First-principles data

formula & system & method & remark & quadrupole coupling C_Q of ¹⁷O [MHz] & field-gradient asymmetry η \\
\hline
amorphous InGaZnO4 & O atom (bonded to 1 In, 2 Ga and 1 Zn; 3.07 Å from the defect) at an O vacancy holding one H (charge +1; as H on metal; the missing O was bonded to 1 In, 2 Ga and 1 Zn; nearest metals Zn at 2.0 Å, Ga at 2.2 Å, In at 2.3 Å, Zn at 3.3 Å and Ga at 3.4 Å) & DFT-r2SCAN & such values missed their lab check; a learned potential made the glass; includes a lasting rearrangement of the glass; the sign means little, as η is near 1 & 2.54 & 0.91 \\